Calculated properties

At the HSE06 level, α-BeSO4 shows a calculated E_gap of 9.22 eV.

According to r²SCAN, the Ca3Ga4O9 (110) surface (Cmm2) has an ionization energy of 5.89 eV.

According to r²SCAN, the Sr6YAl(BO3)6 (3-2-12) surface (R-3) has a surface energy γ of 1.01 J/m².

According to r²SCAN, Mg2NbN3 (C2/c) has a LTC in the direction of easiest heat flow at room temperature from the phonon Boltzmann equation at the r2SCAN level of 31.97 W m⁻¹ K⁻¹ and a lattice thermal conductivity enhancement on isotopic purification at room temperature (r2SCAN) of 1.27 %.

At the r²SCAN level, Na4ZnTeO6 (C2) shows a crystal density of 4.60 g/cc, an energy relative to the most stable decomposition products of -10 meV atom⁻¹ and a cohesive energy (E_coh) of 3.79 eV atom⁻¹.

At the HSE06 level, MgSiF6 (R-3) shows a calculated E_gap of 10.41 eV.

According to r²SCAN, La4Al3O10 (I4/mmm) has a modulus of rigidity (G) of 113 GPa and an E of 284 GPa.

At the Boltzmann equation in r2SCAN level, chalcopyrite CuAlS2 (I-42d) shows a wave-like tunneling fraction of the lattice thermal conductivity at room temperature from the Boltzmann transport equation with r2SCAN of 1.81 %, a r2SCAN Boltzmann-transport lattice thermal conductivity anisotropy (highest/lowest direction) at room temperature of 1.03, a smallest eigenvalue of the κ_L tensor at room temperature (r2SCAN-BTE) of 6.90 W m⁻¹ K⁻¹, a mode-averaged phonon linewidth normalized by frequency at room temperature with the r2SCAN meta-GGA of 2.4 % and an average lattice thermal conductivity at room temperature from the Boltzmann transport equation with r2SCAN of 7.05 W m⁻¹ K⁻¹.

At the HSE06 level, ScIn3S6 (R3) shows a calculated minimum direct band gap of 2.49 eV, a calculated energy gap including spin-orbit interaction of 2.34 eV, a crystal density of 4.41 g/cc and an energy relative to the most stable decomposition products of 47 meV atom⁻¹.

According to r²SCAN, the ScAlCO (10-10) surface (P63mc) has a surface energy γ of 1.62 J/m².

At the r²SCAN level, Ni4Ir (I4/m) shows a heat of formation of 0.01 eV atom⁻¹.

At the r²SCAN level, Ag2MgGeO4 (Pc) shows an ion-clamped dielectric constant of 4.06, a lowest zone-centre optical mode frequency of 44 cm^-1, a highest phonon frequency at Γ with the non-analytical term correction of 804 cm^-1 and an inverse effective dielectric constant (1/ε_∞ − 1/ε_0) of 0.13439.

At the r2SCAN0 level, Ge19Sb4I4 (P-43n) shows a calculated minimum direct band gap of 2.55 eV, a calculated energy gap including spin-orbit interaction of 2.41 eV, a crystal density of 6.13 g/cc and an energy relative to the most stable decomposition products of 5 meV atom⁻¹. In experiments on Ge19Sb4I4 (phase not stated), the band gap is 1.16 eV (298 K). In experiments on Ge19Sb4I4 (phase not stated), the density is 6.1 g/cm³ (X-ray density from lattice parameters).

According to r2SCAN+U, the (10-12) surface of PrCrTeO6 (P-31c) (remark: 4f levels left out) has an ionization energy of 5.09 eV.

According to HSE06, BaSn(BO3)2 (R-3) has a calculated E_gap of 5.73 eV.

At the r2SCAN+rVV10 level, KRh2As2 (I4/mmm) shows a crystal density of 6.26 g/cc, an energy relative to the most stable decomposition products of -115 meV atom⁻¹, a cohesive energy (E_coh) of 4.42 eV atom⁻¹ and a density of states at the Fermi energy of 0.29 per eV per atom.

At the r²SCAN level, Sc2PS (R-3m) shows a crystal density of 3.47 g/cc, an energy relative to the most stable decomposition products of -4 meV atom⁻¹, a cohesive energy (E_coh) of 5.56 eV atom⁻¹ and a density of states at the Fermi energy of 0.37 per eV per atom.

At the r2SCAN+rVV10 level, Ag2HgSnTe2S2 (C2) shows a bulk modulus of 43 GPa.

According to Meep, on r2SCAN+U with the gap of HSE06, MoSi2O6 (C2/c) has an extinction ratio of the wire grid at 193 nm of 10.1 dB and a wire-grid transmission for the passed polarisation at 193 nm of 53 %.

At the HSE06 level, CaSiO3 (C2/c) (temperature: 300) shows a BTE-predicted c-direction phonon thermal conductivity κ_ph at room temperature in HSE06 of 6.02 W m⁻¹ K⁻¹. Experiment gives CaSiO3 (wollastonite, P-1) a thermal conductivity of 4.03 W/(m K) (polycrystal, 298 K, mineral aggregate, average over orientations).

At the r2SCAN+U level, Li2Co3NbO8 (P63mc) shows an atomic volume of 9.3 Å^3/atom.

According to r²SCAN, HfMoGe (Pnma) has a crystal density of 11.25 g/cc, an energy relative to the most stable decomposition products of -41 meV atom⁻¹, a cohesive energy (E_coh) of 5.88 eV atom⁻¹ and a density of states at the Fermi energy of 0.36 per eV per atom.

According to r²SCAN, MgCr2B6 (Immm) has a net spin moment of 0.00 μB/atom.

At the HSE06 level, Ge2Sb2Se5 (P-3m1) shows a calculated E_gap of 0.46 eV.